| formula | space group | system | method | remark | surface energy [J/m2] |
|---|---|---|---|---|---|
| LaAg2Zn | R-3m | (11-20) surface, 4.6 Å film | HSE06 | doubtful: it includes the strain energy of another functional's geometry | 0.8 |